Simulation summary

reaction Al(acac)Cl2* → Al(acac)Cl* + Cl* on Al-terminated NiAl(100), acac: acetylacetonate by RPBE//rev-vdW-DF2 → transition-state energy referenced to the vapour-phase reactant -1.51 eV
AlOs (Pm3̄m, No. 221), vacancy-mediated migration of vanadium, Al-site substitutional–vacancy pair, vacancy also on the Al site by PBEsol on r²SCAN geometries (remark: not checked against measurements; a lower, disordered structure isn't counted; activation energies built on it missed their lab check) → activation energy for migration in three dimensions 4.63 eV, highest saddle-point energy for solute jumps, relative to the most stable solute–vacancy pair 4.63 eV
near-interface V_Si at the polar faces of 4H-SiC under nitrided SiO₂, 0.6 Å into the 4H-SiC from interface 1, the Si face, (0001), of 4H-SiC against nitrided SiO2, at a site bonded to 3 C + 1 N by r²SCAN (remark: one site in one model; a broken-symmetry spin state; the same calculation in HSE06 missed its lab check) → effective Hubbard correlation energy U of the defect at charge -2 0.97 eV
amorphous InGaO_x (In/Ga = 1/2), Ga atom (bonded to 5 O; 3.73 Å from the defect) at interstitial H (charge +1; as a hydroxyl; nearest metals Ga at 2.4 Å, In at 2.6 Å, In at 2.7 Å, In at 2.9 Å and Ga at 3.1 Å) by r²SCAN (remark: not checked against measurements; a learned potential made the glass; without the cell's charged background, about 0.2 eV higher per unit of positive charge; with the core hole its sign may differ) → initial-state Ga 1s core-level binding energy shift relative to the Ga average in the defect-free film 0.14 eV, initial-state Ga 1s core-level binding energy shift relative to the same atom in the defect-free structure 0.08 eV
SiH₂CH₃ on Si-terminated CoSi₂(111) with 5.4 Co atoms per nm² preadsorbed, slab cell with a surface area of 1.12 nm² by r²SCAN+rVV10//rev-vdW-DF2 (remark: the same calculation in rev-vdW-DF2 missed its lab check on clean surfaces; may include the slab's own magnetism) → reaction energy to form it from the gases CH₄, SiH₄ and H₂ -2.17 eV, E_ads − E_ads(clean surface), positive if weaker -1.42 eV
IrO₂ (P4₂/mnm, No. 136), substitutional hafnium on the iridium site by RPBE on r²SCAN geometries (remark: not checked against measurements) → defect formation energy of dissolved Hf, chemical potentials fixed by bulk Hf and bulk Ir -7.06 eV
otherwise H-covered Si(110), band of the Si-H stretch of SiH bonded to three Si (4 modes per cell) beside the reacting site before the step SnCl4(g) → SnCl3* + Cl* (at two bonded surface atoms (bare Si and bare Si)), 1.3 nm² cell by r²SCAN+rVV10 → lower end of the band's harmonic frequency range 2132 cm-1, maximum harmonic wavenumber among the band's modes 2155 cm-1, harmonic IR band position for out-of-plane polarization 2145 cm-1, IR frequency in the harmonic approximation, with the E-field along the surface 2140 cm-1
bare GaN(10-10), ordered monolayer of C6H6O (R-OH → RO* + H*, R = phenyl, H* on a surface anion), 4.06 molecules per nm², 2 per cell by optB88-vdW on rev-vdW-DF2 geometries (remark: not checked against measurements) → reaction energy per molecule relative to the uncoated surface and gas-phase molecules (negative = favorable) -3.06 eV
atomic H adsorbed on Al/Rh-terminated RhAl(110) precovered with 15.8 Al per nm², slab cell with a surface area of 1.01 nm² by optB88-vdW//rev-vdW-DF2 (remark: the same calculation in rev-vdW-DF2 missed its lab check on clean surfaces; the surface itself rearranges) → formation energy with H₂(g) as the reference state -0.22 eV, E_ads − E_ads(clean surface), positive if weaker 0.21 eV
ferroelectric orthorhombic HfO₂, silicon–silicon complex (Si_Hf–Si_Hf), charge -1, spin 1/2, about C1 symmetry, nucleus: O with 1 Si at 1.67 Å and 2 Hf at 2.05 to 2.24 Å, 1.67 Å from the atom with the most spin by PBEsol on HSE06 geometries (remark: this charge is never the stable one; the electron may be partly the host's own; the sign means little, as η is near 1) → electric quadrupole interaction constant eQV_zz/h of O-17 3.26 MHz
O interstitial in amorphous In-Ga-O (In:Ga = 2:1), site where the defect resides as a peroxide in charge state 0, first O coordinated by In (2.18, 2.23, 2.26 Å), second O by In (2.17, 2.43, 2.56 Å) by HISS (remark: a learned potential made the glass; not checked against measurements, and a related check on crystals missed; a single hole may be bound too weakly; one site in one model; a lower form of another sort isn't counted) → correlation energy U including structural relaxation -1.49 eV
the aqueous reaction H2O2 + Al(OH)2(NH2)(H2O) → Al(OH)2(ONH2)(H2O) + H2O, undissociated molecules at 1 mol/L in pure water, no explicit solvent by PBE0-D3(BJ)/SMD//B3LYP-D4 (remark: checked against only a few measurements) → Gibbs free energy of reaction at 25 °C -93.1 kJ mol⁻¹